Simulation summary

Pca2₁ HfO2 with Lu on 12.5% and Nb on 12.5% of the cation sites, fully relaxed, one Hf24Lu4Nb4O64 SQS, uniform switching through the tetragonal P4_2/nmc structure
functional: r2SCAN+rVV10
average anion displacement relative to the cations: 0.576 Å
path-averaged effective charge of an anion: -1.97 e

polar orthorhombic (Pca21) Hf0.5Zr0.5O2 with Al on 6.25% of the cation sites and compensating vacancies on 1.56% of the O sites, (111) film at +2% biaxial strain, one quasi-random Hf15Zr15Al2O63 cell, uniform polarization reversal with oxygen crossing the cation planes, through Pbcm
functional: r2SCAN+rVV10
average anion displacement relative to the cations: 0.846 Å
path-averaged effective charge of an anion: -2.03 e

Pca2₁ HfO2 with La on 6.25% and Nb on 6.25% of the cation sites, zero stress, single Hf28La2Nb2O64 SQS, homogeneous polarization switching via Pbcm, O ions crossing the cation planes
functional: r2SCAN+rVV10
average anion displacement relative to the cations: 0.705 Å
path-averaged effective charge of an anion: -2.03 e

polar orthorhombic (Pca21) ZrO2 with Mg on 3.12% of the cation sites and compensating vacancies on 1.56% of the O sites, (111) film at +3% biaxial strain, one quasi-random Zr31MgO63 cell, uniform polarization reversal with oxygen crossing the cation planes, through Pbcm
functional: r2SCAN+rVV10
remark: the polar phase is strongly distorted
average anion displacement relative to the cations: 0.831 Å
path-averaged effective charge of an anion: -2.00 e

polar orthorhombic (Pca21) Hf0.5Zr0.5O2 with Lu on 12.5% of the cation sites and compensating vacancies on 3.12% of the O sites, stress-free, one quasi-random Hf14Zr14Lu4O62 cell, uniform polarization reversal through the tetragonal structure
functional: r2SCAN+rVV10
average anion displacement relative to the cations: 0.408 Å
path-averaged effective charge of an anion: -2.01 e

polar orthorhombic (Pca21) ZrO2 with Sr on 3.12% of the cation sites and compensating vacancies on 1.56% of the O sites, (111) film at -2% biaxial strain, one quasi-random Zr31SrO63 cell, uniform polarization reversal with the polar and spacer layers swapping roles
functional: r2SCAN+rVV10
average anion displacement relative to the cations: 0.547 Å
path-averaged effective charge of an anion: -1.98 e

polar orthorhombic (Pca21) Hf0.5Zr0.5O2 with La on 6.25% of the cation sites, Y on 6.25% of the cation sites and compensating vacancies on 3.12% of the O sites, stress-free, one quasi-random Hf14Zr14La2Y2O62 cell, uniform polarization reversal with oxygen crossing the cation planes, through Pbcm
functional: r2SCAN+rVV10
average anion displacement relative to the cations: 0.782 Å
path-averaged effective charge of an anion: -2.00 e

polar orthorhombic (Pca21) ZrO2 with Si on 6.25% of the cation sites, (001) film with ε_xx = ε_yy = -2% in the film plane, one Zr30Si2O64 SQS supercell, all polar units switched together via the tetragonal phase
functional: r2SCAN+rVV10
average anion displacement relative to the cations: 0.516 Å
path-averaged effective charge of an anion: -2.01 e

wurtzite AlN with Ca on 8.33% of the cation sites and Hf on 8.33% of the cation sites, stress-free, one quasi-random Al40Ca4Hf4N48 cell, uniform polarization reversal through the layered hexagonal structure
functional: r2SCAN+rVV10
average anion displacement relative to the cations: 1.140 Å
path-averaged effective charge of an anion: -3.00 e

polar orthorhombic HfO2 (space group Pca2₁), (101)-oriented layer strained biaxially by -3%, whole-crystal polarization flip where former spacer layers turn polar and former polar layers turn into spacers
functional: r2SCAN+rVV10
average anion displacement relative to the cations: 0.606 Å
path-averaged effective charge of an anion: -1.97 e

polar orthorhombic (Pca21) HfO2 with Ti on 6.25% of the cation sites, Hf30Ti2O64 SQS (one configuration), (001) film strained biaxially by -1%, collective polarization reversal with role reversal of polar and spacer layers
functional: r2SCAN+rVV10
average anion displacement relative to the cations: 0.587 Å
path-averaged effective charge of an anion: -1.99 e

wurtzite-type Al0.75Sc0.25N containing Zr at 12.5% of cation sites and charge-balancing cation vacancies at 4.17% of cation sites, zero stress, single Al28Sc12Zr6N48 SQS, homogeneous polarization switching via the nonpolar h-BN-like phase
functional: r2SCAN+rVV10
average anion displacement relative to the cations: 0.868 Å
path-averaged effective charge of an anion: -3.04 e

polar orthorhombic (Pca21) ZrO2 with Ti on 6.25% of the cation sites, (001) film with ε_xx = ε_yy = -3% in the film plane, one Zr30Ti2O64 SQS supercell, all polar units switched together via the tetragonal phase
functional: r2SCAN+rVV10
average anion displacement relative to the cations: 0.635 Å
path-averaged effective charge of an anion: -2.08 e

Y-doped polar orthorhombic ZrO2 (Pca2₁) with Y on 6.25% of cation sites and charge-compensating vacancies on 1.56% of O sites, (111)-oriented film at -2% epitaxial strain, biaxial, one Zr30Y2O63 special quasirandom structure, uniform switching through the Pbcm phase, oxygen ions passing through the cation planes
functional: r2SCAN+rVV10
average anion displacement relative to the cations: 0.697 Å
path-averaged effective charge of an anion: -2.01 e

Gd-doped polar orthorhombic ZrO2 (Pca2₁) with Gd on 6.25% of cation sites and charge-compensating vacancies on 1.56% of O sites, Zr30Gd2O63 SQS (one configuration), (001) film strained biaxially by +2%, collective polarization reversal with role reversal of polar and spacer layers
functional: r2SCAN+rVV10
average anion displacement relative to the cations: 0.482 Å
path-averaged effective charge of an anion: -1.90 e

oxygen-deficient ferroelectric o-phase Hf0.75Zr0.25O2 (Pca2_1), uncompensated, O-site vacancy fraction 1.56%, stress-free, one SQS (Hf24Zr8O63), homogeneous switching, polar layers become spacers and spacers become polar
functional: r2SCAN+rVV10
average anion displacement relative to the cations: 0.577 Å
path-averaged effective charge of an anion: -1.98 e